Calculated properties

C5N4 (R3c) (at 1 GPa) was studied in rVV10, where its lowest optical phonon frequency at Γ (imaginary shown as negative) equals 66.22 1/cm.